Computed values

crystal  system  functional  remark  reaction threshold energy from thermochemistry at 0 K [eV]
gas-phase dissociative electron attachment e⁻ + Zr(NEtMe) → Zr + NEtMe⁻  -  B2GP-PLYP-D3(BJ)//ωB97X-D3(BJ)  not checked against measurements; a ground state's spin is unsure; an atom's spin-orbit lowering may be too small  2.94
gas-phase dissociative electron attachment e⁻ + InH2Me → InHMe⁻ + H  -  ωB97M-V//ωB97X-D3(BJ)  not checked against measurements  1.80
electron-induced fragmentation of gas-phase LiH into H⁺, a neutral lithium atom and 2 outgoing electrons  -  B2GP-PLYP-D3(BJ)//ωB97X-D3(BJ)  not checked against measurements  15.84
O-loss channel forming SOBr⁻ in DEA to gaseous SO<sub>2</sub>Br  -  CCSD(T)//ωB97X-D3(BJ)  not checked against measurements; a ground state's spin is unsure  1.63
OH⁻ + ZrCl fragmentation channel in DEA to gaseous ZrCl(OH)  -  PBE0-D3(BJ)//ωB97X-D3(BJ)  not checked against measurements; a ground state's spin is unsure  3.93
the gas-phase dissociative electron attachment e⁻ + TaEt → Ta⁻ + C2H5  -  PBE0-D3(BJ)//ωB97X-D3(BJ)  not checked against measurements; an atom's spin-orbit lowering may be too small  2.19
gas-phase dissociative ionization e⁻ + hfac → CF3CCHC(O)CF3⁺ (rearranged) + O + 2 e⁻  parent molecule: the neutral radical of the hexafluoroacetylacetonato ligand  B2GP-PLYP-D3(BJ)//ωB97X-D3(BJ)  not checked against measurements  13.58
gas-phase dissociative electron attachment e⁻ + Ge(allyl)Me3 → GeMe3⁻ + allyl  -  ωB97M-V//ωB97X-D3(BJ)  not checked against measurements  1.56
electron-impact cracking of Ru(C<sub>2</sub>H<sub>4</sub>)(CO)<sub>2</sub> gas to Ru(C<sub>2</sub>H<sub>4</sub>)(CO)⁺ + CO + 2e⁻  -  ωB97M-V//ωB97X-D3(BJ)  not checked against measurements; unsure, as CCSD(T) disagrees  8.52
PbO⁺ + F + 2e⁻ channel in electron ionization of gaseous PbOF  -  B2GP-PLYP-D3(BJ)//ωB97X-D3(BJ)  not checked against measurements  11.89
gas-phase dissociative ionization e⁻ + Rh(EtCp)(CO) → Rh(CO) + EtCp⁺ + 2 e⁻  -  PBE0-D3(BJ)//ωB97X-D3(BJ)  not checked against measurements; a ground state's spin is unsure  10.75
the gas-phase dissociative electron attachment e⁻ + CoOCl → CoO⁻ + Cl  -  CCSD(T)//ωB97X-D3(BJ)  not checked against measurements; some of this molecule's thresholds have a large triples correction; a ground state's spin is unsure  2.47
Cl⁺ fragment ion production via e⁻ + RuHCl → RuH + Cl⁺ + 2e⁻ in the gas phase  -  ωB97M-V//ωB97X-D3(BJ)  not checked against measurements; a ground state's spin is unsure  16.44
ion-pair production in the gas phase (e + CHF<sub>2</sub>CN → CHF<sub>2</sub>⁺ + CN⁻ + e)  parent molecule: difluoroacetonitrile  ωB97M-V//ωB97X-D3(BJ)  not checked against measurements  9.48
gas-phase dissociative electron attachment e⁻ + BH2(OtBu) → BH2⁻ + OtBu  -  CCSD(T)//ωB97X-D3(BJ)  not checked against measurements; a ground state's spin is unsure  5.80
appearance of B⁺ from gas-phase BF under electron impact (co-products: F + 2 e⁻)  -  B2GP-PLYP-D3(BJ)//ωB97X-D3(BJ)  not checked against measurements  16.18
electron-impact ion-pair formation from gas-phase ZrOCl<sub>2</sub> giving ZrOCl⁺ and Cl⁻  -  PBE0-D3(BJ)//ωB97X-D3(BJ)  not checked against measurements  8.68
electron-impact cracking of Mn(OH)<sub>2</sub> gas to Mn(OH)⁺ + OH + 2e⁻  -  PBE0-D3(BJ)//ωB97X-D3(BJ)  not checked against measurements  11.72
electron-induced loss of a singly charged oxygen cation from gas-phase SnOCl₂ leaving neutral SnCl₂ and 2 free electrons  -  PBE0-D3(BJ)//ωB97X-D3(BJ)  not checked against measurements  16.00
CuH⁺ + F + 2e⁻ channel in electron ionization of gaseous CuHF  -  r2SCAN-D4//ωB97X-D3(BJ)  not checked against measurements  12.97
dissociative electron capture by gaseous CrOCl<sub>4</sub> to give CrCl<sub>4</sub> + O⁻  -  PBE0-D3(BJ)//ωB97X-D3(BJ)  not checked against measurements  0.58
reaction SiH<sub>2</sub>(OH)(g) + e⁻ → SiH<sub>2</sub>(g) + OH⁺(g) + 2e⁻  -  PBE0-D3(BJ)//ωB97X-D3(BJ)  not checked against measurements  17.27
the gas-phase dissociative ionization e⁻ + SiH(OEt) → SiH⁺ + OEt + 2 e⁻  -  ωB97M-V//ωB97X-D3(BJ)  not checked against measurements; a structure keeps a stray imaginary mode  12.38
gas-phase ion-pair dissociation e⁻ + HCN → CH⁻ + N⁺ + e⁻  parent molecule: hydrogen cyanide  r2SCAN-D4//ωB97X-D3(BJ)  not checked against measurements  22.81